At the r2SCAN+rVV10 level, an F atom (in FN; bonded to N) of reacted NF3 (split into FN (on O) and 2 × F (on Hf)) on hydroxylated m-HfO2(-111) with terminal and bridging OH coverages of 2.3 and 2.3 nm⁻² (adsorption density 0.76 nm⁻²) (remark: other products may be lower) shows a bond length F-N of 1.47 Å and a height above the adsorbate-free surface's top heavy atom of 2.6 Å. At the a mean-field microkinetic model on r2SCAN+rVV10//rev-vdW-DF2 (worse than guessing on published processes) level, thermal atomic layer deposition of NiSi on the Ni/Si-terminated (111) surface of NiSi by sequential exposure to Ni(tmeda)Cl2 and Si2H6 (doses: 10 Pa for 2 s then 100 Pa for 10 s, with 5 s purges, tmeda: tetramethylethylenediamine) (remark: this model missed its lab check; growth from the precursor alone may be false; the model has no sink for the precursor's carbon, so any that stays limits growth; no sign that the precursor is stable; some by-products' volatility is assumed; the precursor may be bound too weakly, as this method favours another spin) shows a highest temperature of the ALD window (scanned from 50 to 400 °C) of 150 °C. At the PBE0-D3(BJ)//ωB97X-D3(BJ) level, the WO2 + Cl⁻ channel of DEA to gaseous WO2Cl (remark: not checked against measurements) shows a thermochemical threshold energy at 0 K of 1.37 eV. At the PBE0-D3(BJ)/SMD//B3LYP-D4 level, the cleavage of the V–O bond by aqueous OH⁻ in the VO(OH)2-OVO(OH)2 cluster model of V2O5 (3 additional explicit water molecules, 1 M etchant, hydrolysis) (remark: this method missed its lab check; the change with temperature is unreliable; the metal has fewer neighbors than in many solids, so may react far more easily than its film; the metal may hold too few waters; ωB97M-V's barriers on metals are below measured ones; forms with a further bridge, which can be much lower, were left out) shows a log10 of the Eyring rate per bond in s⁻¹ (80 °C, 1 mol/L of etchant) of 5.7. At the RPBE//rev-vdW-DF2 level, CH3C(CH)O(ads) → CH3C(C)O(ads) + H(ads) on the Ru(10-15) surface shows an activation barrier from the adsorbed reactant of 0.13 eV. At the HSE06 on r2SCAN geometries level, an O atom (bonded to 3 In and 1 Ga; 2.97 Å from the defect) at an O vacancy holding two H (charge +2; as one H on metal and a hydroxyl; the missing O was bonded to 4 In; nearest metals In at 2.1 Å, In at 2.2 Å, In at 2.3 Å, In at 2.6 Å and In at 3.6 Å) in In-Ga-O in the amorphous phase (In:Ga at. ratio 2:1) (remark: such values missed their lab check; a learned potential made the glass) shows a quadrupole coupling C_Q of ¹⁷O of 2.14 MHz. At the harmonic transition-state theory on RPBE//rev-vdW-DF2 level, formation of SiH3SiH2* and HCl* from Si2H6* and Cl* on Ni-terminated δ-Ni2Si(100), axes chosen so that b < a < c (remark: a bond is so stretched that an adsorbate may be little more than its pieces) shows a log10 of the backward rate constant in s⁻¹ (300 °C, per site at unit coverages) of 8.5. According to PBEsol on r2SCAN geometries, the model's only Hf atom bonded to four O and one Ta in the monoclinic HfO2(001) in a stack of metal-insulator-metal stack (monoclinic HfO2(001), TaN(001) electrodes) (remark: atoms' shifts narrowly missed their lab check; one small model of the interface; the stack has a lower, rebuilt form; the shift's zero is unsure by a few tenths of an eV; the frozen core made Hf's shifts 21% too large in test molecules) has an initial-state Hf 4f binding-energy shift (relative to the mean line 3 to 5.5 Å from the metal in the monoclinic HfO2(001)) of 0.38 eV. At the r2SCAN+rVV10 level, wurtzite GaN co-doped with Zn (8.33% of cation sites) and Ti (8.33% of cation sites) (fully relaxed Ga40Zn4Ti4N48 supercell, one special quasi-random structure) shows a volume per cation site of 22.88 Å³, a c/a ratio of 1.619 and a mean internal parameter u of 0.3782. At the LC-ωPBE-D3(BJ)/SMD//B3LYP-D4 with no outer waters level, the displacement of H2O from [Ru(H2O)6]³⁺ by C5H5N to form [Ru(C5H5N)(H2O)5]³⁺ in aqueous solution (ligand, in any protonation state: pyridine) (remark: the same calculation in ωB97M-V/SMD missed its lab check; the method's mean absolute error on like measurements is 8.8 log units) shows a log10 of the binding constant at 25 °C of 10.7. At the B2GP-PLYP-D3(BJ)//ωB97X-D3(BJ) level, the gas-phase dissociative electron attachment e⁻ + InMe2(AsH3) → InMe(AsH3) + CH3⁻ (remark: not checked against measurements) shows a thermochemical threshold energy at 0 K of 1.10 eV. According to transition-state theory on HSE06-D3(BJ)//r2SCAN+rVV10, the reaction [C4H9S]* + Hf(NMe2)4 → NMe2* + [C4H9S]Hf(NMe2)3 (Hf(NMe2)4 = tetrakis(dimethylamido)hafnium) at a full inhibitor layer of butanethiol (bound by BuSH + OH* → C4H9S* + H2O; 3.0 per nm²) on hydroxylated monoclinic ZrO2(-111), with 4.5 bridging OH per nm² (1.33 nm² cell, gas at 10 Pa) (remark: not checked against measurements; in the adsorbed product the ligand only bridges to the surface; no saddle was found; the products lie above the transition state; with estimated vibrations) has a log10 of the net rate per site in s⁻¹, ignoring competing reactions (150 °C) of -6.1, a log10 of the net rate per site in s⁻¹, ignoring competing reactions (250 °C) of -4.3 and a log10 of the net rate per site in s⁻¹, ignoring competing reactions (350 °C) of -3.3. According to r2SCAN+rVV10, the etch reaction 1/2 In2O3(s) + 3 HCl(g) + en(g) → InCl3(en)(g) + 1.5 H2O(g) (en = ethylenediamine) of bulk In2O3 crystal (Ia-3) (remark: the last uptake includes an O atom's return to its site) has an overall reaction energy per atom removed of -2.00 eV. According to optB88-vdW//r2SCAN+rVV10, dicarbonyl(cyclopentadienyl)cobalt adsorbed on bare (110) face of tungsten (simulation cell cross-section 1.13 nm²) (remark: not checked against measurements; the adsorbed molecule has a nearly broken bond) has a molecular adsorption energy (negative if bound) of -4.13 eV. At the r2SCAN level, TaN (P-6m2) (WC structure, under uniaxial tensile stress along [10-11]) shows a transverse strain (along [-12-10], at 12.5% tensile strain) of -2.0 %, a transverse strain (along [-12-10], at 13.8% tensile strain) of -2.1 % and a transverse strain (along [-12-10], at 15% tensile strain) of -2.2 %. At the PBEsol level, wurtzite AlN co-doped with Zn (16.7% of cation sites) and Hf (16.7% of cation sites) ((0001) film, ε_xx = ε_yy = -2%, single SQS cell (Al32Zn8Hf8N48)) (remark: not checked against measurements) shows a static permittivity perpendicular to c (at fixed strain) of 9.92 and a static permittivity along c (at fixed strain) of 12.80. At the r2SCAN level, a complex of a zinc substitutional on aluminum and a carbon substitutional on aluminum (Zn_Al–C_Al) in α-Al2O3 (charge state 0) shows a Bader charge of O (one atom 2.8 Å from the defect's centre) of -1.65 e, a Bader charge of O (one atom 2.9 Å from the defect's centre) of -1.68 e, a Bader charge of O (one atom 3.1 Å from the defect's centre) of -1.58 e, a Bader charge of O (mean over 3 atoms 3.4 Å from the defect's centre) of -1.65 e, a Bader charge of Al (one atom 3.4 Å from the defect's centre) of 2.53 e and a Bader charge of O (one atom 3.8 Å from the defect's centre) of -1.65 e. At the r2SCAN on HSE06 geometries level, a manganese substitutional on silicon (Mn_Si) in β-Si3N4 (P63/m) (charge -2, spin 5/2, about Cs symmetry, nucleus: Si with 4 N at 1.64 to 1.75 Å, 2.94 Å from the atom with the most spin, mean of 3 alike) shows a net spin on the atom (in its Voronoi cell) of 0.018 electrons. According to r2SCAN + spin-orbit coupling + Boltzmann transport with a constant mean free path, Heusler YPd2Sn (r2SCAN-optimized geometry) (remark: the same calculation in r2SCAN missed its lab check; the lattice has imaginary phonons at 295 K in one or more functionals) has an apparent carrier density from the size of the mean Hall coefficient at 295 K of 1.73 ×10²² cm⁻³ and a Hall mobility at 295 K per nm of mean free path of 2.51 cm²/(V s). According to ωB97X-D3(BJ), the gas-phase silylation TS for In(CH3)3 + SiH4 → In(SiH3)(CH3)2 + CH4 (along the singlet reaction coordinate) has a In-C distance (breaking bond) of 2.38 Å, a In-C Mayer bond order (breaking bond) of 0.55, a H-Si distance (breaking bond) of 1.86 Å, a H-Si Mayer bond order (breaking bond) of 0.43, a In-Si distance (forming bond) of 2.82 Å and a In-Si Mayer bond order (forming bond) of 0.40. According to rev-vdW-DF2, the (111) surface of TiSi2 (Fddd) (outer planes as cut: Si/Ti/Ti/Si at depths of 0.0/0.3/1.3/1.6 Å, axes: 4.8 × 8.3 × 8.5 Å) (remark: not checked against measurements) has a work function of 4.30 eV. When TiSi2 (Fddd) is measured, the work function is 3.95 eV. According to transition-state theory on HSE06-D3(BJ)//r2SCAN+rVV10, the reaction N-AlEt2* + H → N-AlEt* + C2H6 (ligand's removal by a hydrogen atom; following N-H* + AlEt3 → N-AlEt2* + C2H6; the grafted Al is bonded to one N and one NH2 of the surface) on AlN(10-10), with one NH2 on each top Al and one H on each top N (0.93 nm² cell) (remark: not checked against measurements) has a log10 of the rate of crossing the barrier in s⁻¹ (from the gas at 1 Torr, per free site, 100 °C) of -4.0, a log10 of the rate of crossing the barrier in s⁻¹ (from the gas at 1 Torr, per free site, 200 °C) of -2.1, a log10 of the rate of crossing the barrier in s⁻¹ (from the gas at 1 Torr, per free site, 300 °C) of -0.8 and a log10 of the rate of crossing the barrier in s⁻¹ (from the gas at 1 Torr, per free site, 400 °C) of 0.1. At the HSE06 level, a silicon vacancy (V_Si) in zinc-blende Si0.5Ge0.5 (chemically ordered alloy, total spin moment of 1 μ_B in the +1 charge state and 0 μ_B in the 0 charge state) (remark: the spin is unsure; a lower electronic state was found; from an extrapolated curve; such barriers missed their lab check, and real ones can be far lower) shows a classical capture barrier from the configuration-coordinate curves (electron capture at charge +1) of 1.16 eV, a Marcus capture barrier (electron capture at charge +1) of 0.72 eV and a Marcus capture barrier (hole capture at charge 0) of 0.02 eV. At the B3LYP-D4/C-PCM level, the first transition state in the aqueous cleavage of the Si-H bond of Si(BH3⁻)(SiH3)(OH)-H (a cluster model of silicon with boron) by HF (3 further explicit waters, etchant at 1 mol/L, associative path; at this point: Si-F forms and H transfer) shows a Si-H distance (bond to the leaving group) of 1.549 Å, a magnitude of the imaginary frequency of 78 cm-1, a Si-F distance (forming bond) of 1.999 Å and an angle between the forming bond and the bond to the leaving group of 157 degrees. At the r2SCAN+rVV10 level, SiMe3(NHSiMe3) adsorbed on Ge(100)-(2×1), with one H on each dimer atom (undissociated, 0.78 molecules/nm²) shows a deformation energy of the surface of 0.01 eV, a deformation energy of the adsorbate of 0.01 eV, an interaction energy of the deformed adsorbate and surface of -0.51 eV and a nonlocal dispersion term of the adsorption energy of -0.45 eV. At the r2SCAN ΔSCF level, a boron vacancy (V_B) in cubic BAs (F-43m) (charge -3, atom: As with 3 B at 2.07 to 2.08 Å, 2.0 Å from the defect) (remark: such values missed their lab check) shows a core-level As 3d binding-energy shift (relative to the perfect crystal) of -2.56 eV, an initial-state part of the As 3d shift (relative to the perfect crystal) of -2.51 eV and a final-state (screening) part of the As 3d shift (relative to the perfect crystal) of -0.05 eV. According to ωB97M-V//ωB97X-D3(BJ), the neutral loss of NbH2 from rearranged gaseous Nb(O)H2⁺ yielding O⁺ (remark: not checked against measurements; a ground state's spin is unsure) has a dissociation energy at 0 K of 13.59 eV. At the scalar-relativistic r2SCAN level, a pair of neutral B and Ar atoms in vacuum (lowest electronic state identified) shows an energy of the next electron configuration found above the lowest (1.4 Å apart) of 0.50 eV, an energy of the next electron configuration found above the lowest (1.5 Å apart) of 0.60 eV, an energy of the next electron configuration found above the lowest (1.6 Å apart) of 0.78 eV, an energy of the next electron configuration found above the lowest (2.4 Å apart) of 0.90 eV, an energy of the next electron configuration found above the lowest (2.6 Å apart) of 0.56 eV and an energy of the next electron configuration found above the lowest (2.8 Å apart) of 0.34 eV. According to HSE06 on r2SCAN geometries, an extra Na atom in hydrogenated amorphous carbon (a-C:H) with 36% H (mean over cells' lowest sites) (remark: not checked against measurements; the glass is a bond-switching model) has a transition level above valence band (+1/0) of 2.07 eV. At the rev-vdW-DF2 level, BHCl2 adsorbed on Ir(111) (remark: some starts fell apart, so it may be short-lived) shows a zero-point energy change on adsorption of 0.01 eV, a net Bader charge on the adsorbate of -0.16 e, a work function change on adsorption (one adsorbate per 1.03 nm²) of -0.21 eV and a highest harmonic wavenumber of the adsorbate of 2536 cm-1. According to HSE06, O_i point defect near the interface of a-Al2O3 on a-InGaZn4O7 (in a-Al2O3, 1.4 Å from interface 2, bonded to 2 Al + 1 In for q = +1 and 2 Al + 1 In for q = -2) (remark: one site in one model; the defect moves or rebonds away from this site; its depth differs with its charge; this method missed its lab check) has an effective correlation energy U (charge 0) of 0.98 eV and an effective correlation energy U (charge -1) of -0.69 eV. At the ωB97X-D3(BJ) level, gaseous InHFCl⁻ (doublet, anion of: chlorofluorohydridoindium) shows a In-H distance of 1.784 Å, a In-F distance of 2.037 Å, a In-Cl distance of 2.472 Å, a Cl-In-F angle of 104 degrees, a Cl-In-H angle of 107 degrees and a F-In-H angle of 107 degrees.